Computed values

LAK on r2SCAN geometries run on amorphous InGaZnO4, Ga atom (neighbours O at 1.86, 1.90, 1.92, 1.97 and 2.19 Å; nearest metal Ga at 2.75 Å; 4.51 Å from the defect) at an O vacancy holding one H (charge 0; as H on metal; the missing O was bonded to 2 Ga and 1 Zn; nearest metals Ga at 1.7 Å, Ga at 1.8 Å, Zn at 2.0 Å, Zn at 3.8 Å and In at 3.8 Å) (remark: not checked against measurements; a learned potential made the glass; it may ionize in a larger cell; the isotropic part lacks core polarization; this form is never the stable one in HSE06) finished: isotropic hyperfine coupling a_iso of gallium-69 = 37.8 MHz, smallest-magnitude ⁶⁹Ga A-tensor principal value = 35.9 MHz, gallium-69 principal hyperfine parameter A of intermediate magnitude = 36.2 MHz, principal ⁶⁹Ga HFCC (largest in magnitude) = 41.2 MHz
r2SCAN run on In-Ga-O in the amorphous phase (In:Ga at. ratio 1:5), Ga atom (neighbours O at 1.81, 1.84, 1.85 and 1.87 Å; nearest metal Ga at 3.01 Å; 4.33 Å from the defect) at an O vacancy with one H 2.8 Å away (charge 0; as H on metal; the missing O was bonded to 1 In and 2 Ga; the metals nearest to the vacant site are Ga at 2.1 Å, In at 2.2 Å, Ga at 2.6 Å, In at 2.8 Å and Ga at 3.2 Å) (remark: not checked against measurements; a learned potential made the glass; this method's Ga and In couplings were 30 to 70% too small in two measured radicals; the isotropic part lacks core polarization; this form is never the stable one in HSE06) finished: isotropic hyperfine coupling a_iso of gallium-69 = 59.7 MHz, smallest-magnitude ⁶⁹Ga A-tensor principal value = 57.6 MHz, gallium-69 principal hyperfine parameter A of intermediate magnitude = 57.9 MHz, principal ⁶⁹Ga HFCC (largest in magnitude) = 63.6 MHz
r2SCAN run on Ga-Zn-O in the amorphous phase (Ga:Zn at. ratio 2:1), Ga atom (neighbours O at 1.77, 1.80 and 1.83 Å; nearest metal Ga at 3.09 Å; 1.73 Å from the defect) at an O vacancy (charge +1; the missing O was bonded to 2 Ga and 1 Zn; nearest metals Ga at 1.7 Å, Ga at 1.7 Å, Zn at 2.1 Å, Zn at 3.6 Å and Zn at 3.8 Å) (remark: not checked against measurements; a learned potential made the glass; this method's Ga and In couplings were 30 to 70% too small in two measured radicals; the isotropic part lacks core polarization; this form is never the stable one in HSE06) finished: isotropic hyperfine coupling a_iso of gallium-69 = 345 MHz, smallest-magnitude ⁶⁹Ga A-tensor principal value = 309 MHz, gallium-69 principal hyperfine parameter A of intermediate magnitude = 312 MHz, principal ⁶⁹Ga HFCC (largest in magnitude) = 414 MHz
HSE06 on r2SCAN geometries run on Ga-Zn-O in the amorphous phase (Ga:Zn at. ratio 5:1), Ga atom (neighbours O at 1.81, 1.84 and 1.86 Å; nearest metal Ga at 2.84 Å; 1.74 Å from the defect) with the most spin in its sphere at an O vacancy with one H 2.3 Å away (charge 0; as H on metal; the missing O was bonded to 3 Ga; the metals nearest to the vacant site are Ga at 1.6 Å, Ga at 1.7 Å, Ga at 1.9 Å, Zn at 3.2 Å and Ga at 3.3 Å) (remark: not checked against measurements; a learned potential made the glass; this method's Ga and In couplings were 30 to 70% too small in two measured radicals; the isotropic part lacks core polarization; this form is never the stable one in HSE06) finished: isotropic hyperfine coupling a_iso of gallium-69 = 1664 MHz, smallest-magnitude ⁶⁹Ga A-tensor principal value = 1599 MHz, gallium-69 principal hyperfine parameter A of intermediate magnitude = 1600 MHz, principal ⁶⁹Ga HFCC (largest in magnitude) = 1792 MHz